First-principles data

compound & system & method & valence band maximum below the vacuum level [eV] \\
\hline
CdF$_2$ (cadmium fluoride) & sheet & HSE06 & 10.33 \\